non-crystalline InGaZnO4, Zn atom (bonded to 4 O; 3.23 Å from the defect) at interstitial H (charge +1; as a hydroxyl; nearest metals Zn at 2.5 Å, Zn at 2.5 Å, In at 2.6 Å, Zn at 2.7 Å and Ga at 3.1 Å) | LAK on r2SCAN geometries (remark: such values missed their lab check; a learned potential made the glass; includes a lasting rearrangement of the glass) | C_Q(⁶⁷Zn) 17.4 MHz